First-principles data

α-quartz SiO<sub>2</sub>, Ga interstitial migration, path: the lowest for long-range travel along one line, charge +1
functional: r2SCAN
remark: not checked against measurements
minimum eigenvalue of ΔP<sub>ij</sub> = P<sub>ij</sub>(saddle) − ⟨P<sub>ij</sub>(ground state)⟩, averaged over orientations, P being the elastic dipole tensor (positive for expansion): -4.3 eV
intermediate principal component of the activation elastic dipole, saddle point minus orientation-averaged ground state (positive if it expands the crystal): 0.8 eV
maximum eigenvalue of the elastic dipole difference P<sub>saddle</sub> − ⟨P<sub>gs</sub>⟩, with ⟨ ⟩ the average over orientations (positive = expansive): 3.7 eV

amorphous InGaZnO<sub>4</sub> generated with a cooling rate of 270 K/ps, O atom (bonded to 1 In, 2 Ga and 1 Zn; 3.40 Å from the defect) at interstitial H (charge -1; as H on metal; nearest metals Ga at 1.7 Å, Zn at 1.8 Å, Zn at 2.6 Å, In at 3.0 Å and Ga at 3.1 Å)
functional: HSE06 on r²SCAN geometries
remark: such values missed their lab check; a learned potential made the glass; usually not the lowest form at this charge
C_Q (e²qQ/h) of ¹⁷O: 0.92 MHz

monoclinic HfO<sub>2</sub>, Nb-N pair (Nb<sub>Hf</sub>–N<sub>i</sub>), charge +4, C1 symmetry, atom: the defect's N, with 3 O, 1 Nb and 2 Hf as neighbours
functional: r2SCAN
largest eigenvalue of the on-site force-constant matrix (all other atoms held fixed): 41.2 eV/Å²
second-largest eigenvalue of the single-atom Hessian (all other atoms frozen): 27.4 eV/Å²
lowest eigenvalue of the single-atom Hessian (all other atoms frozen): 22.5 eV/Å²

chlorine-passivated Si(111) surface with one Cl per outermost Si atom, C atom (in C2H6Al; bonded to 3 H and Al; one of 2 alike) of reacted AlMe3 (split into C2H6AlCl (with Cl from the slab, with no bond to the surface) and CH3 (on Si)), coverage 0.87 per nm²
functional: HSE06 ΔSCF on r²SCAN+rVV10 geometries
remark: its lab check passed, but had no case like this; other products may be lower
C 1s BE (vs. E<sub>vac</sub> of the adsorbate-free surface, one-point calibration to experiment): 288.74 eV

amorphous Si3N4 with 4.3 NH2 and 4.3 NH per nm², C atom (in CO2; bonded to 2 O, and to N of the surface) of reacted CO2 (turned into CH2NO2 (with NH2 from the slab, on Si)), coverage 0.86 per nm²
functional: r²SCAN+rVV10
remark: one small patch, and a learned potential made the glass; the surface is metastable, as it has a lower form; other products may be lower
minimum C–O bond length: 1.22 Å
length of the longest carbon–oxygen bond: 1.35 Å
adsorbate–surface C–N bond length: 1.35 Å
vertical distance above the highest heavy atom of the adsorbate-free surface: 0.1 Å

non-crystalline In–Ga–Zn oxide with [In]:[Ga]:[Zn] = 10:1:1, O atom (bonded to 3 In and 1 Zn; 3.20 Å from the defect) at an O vacancy (charge +2; the missing O was bonded to 3 In; nearest metals In at 1.9 Å, In at 2.2 Å, In at 2.6 Å, In at 3.5 Å and In at 3.7 Å)
functional: LAK on r²SCAN geometries
remark: such values missed their lab check; a learned potential made the glass; the structure isn't a minimum in HSE06; includes a lasting rearrangement of the glass
C_Q (e²qQ/h) of ¹⁷O: -2.82 MHz

Mo monomer on Cu(100) with a quarter of the first-layer atoms replaced by Ga
functional: transition-state theory on PBEsol with r²SCAN+rVV10's prefactor
remark: not checked against measurements; the adatom is metastable, as it's lower once it enters or rearranges the surface; the added element's arrangement is assumed
rate constant k<sub>hop</sub>(25 °C) per path, easiest direction: 58 s⁻¹
rate constant k<sub>hop</sub>(100 °C) per path, easiest direction: 7900 s⁻¹
rate constant k<sub>hop</sub>(250 °C) per path, easiest direction: 2.2e+06 s⁻¹
rate constant k<sub>hop</sub>(400 °C) per path, easiest direction: 4.9e+07 s⁻¹

WC (space group P-6m2), O trapped at a vacancy of C
functional: PBEsol on rescaled r²SCAN geometries
remark: not checked against measurements
log10 of the vacancy concentration per host atom required to trap 50% of the O at 100 °C: -90.7
log10 of the vacancy concentration per host atom required to trap 50% of the O at 400 °C: -50.6
log10 of the vacancy concentration per host atom required to trap 50% of the O at 800 °C: -32.0

clean Ru(0001), C atom (in C8H8O2Ru; bonded to O and Ru, and to 3 Ru of the surface; one of 2 alike) of reacted tricarbonyl(1,3-cyclohexadiene)ruthenium (split into C8H8O2Ru (on Ru) and CO (on Ru)), coverage 0.99 per nm²
functional: PBEsol ΔSCF on r²SCAN+rVV10 geometries
remark: its lab check passed, but had no case like this; other products may be lower
C 1s binding energy (referenced to the Fermi level, calibrated to one measured line): 285.44 eV

the gas-phase addition MoO2Br2 + N2H4 → MoO(NH2NH)(OH)Br2
functional: ωB97M-V//ωB97X-D3(BJ)
Eckart tunneling correction factor for the highest transition state at 100 °C: 6.3
Eckart tunneling correction factor for the highest transition state at 200 °C: 2.8
Eckart tunneling correction factor for the highest transition state at 300 °C: 2
Eckart tunneling correction factor for the highest transition state at 400 °C: 1.6

loss of one H atom from adsorbed Ti(CH<sub>3</sub>) to the N/Ti-terminated TiN(100) surface, leaving Ti(CH<sub>2</sub>)* and H*
functional: rev-vdW-DF2
remark: this method missed its lab check; the program warned about an electronic state; the barrier may be too low, as DFT didn't follow the whole path; the top lies below the separated reactants or products
energy barrier for the surface reaction from the adsorbed initial state: 0.59 eV

the reaction SiHI* → SiI* + H* on Ni-terminated δ-Ni2Si(100) (axes b < a < c)
functional: rev-vdW-DF2
remark: this method missed its lab check
energy barrier for the surface reaction from the adsorbed initial state: 0.23 eV